First-principles data

compound & functional & computed energy gap [eV] & experiment \\
\hline
alpha-PbO2-type GeO2 & r²SCAN & 2.81 & GeO2 (rutile, P42/mnm): band gap 4.68 eV \\